Simulation summary

r²SCAN run on Hg2SiS4 (101) (I-42m, no. 121), film 10.1 angstroms in thickness finished: calculated band gap = 2.04 eV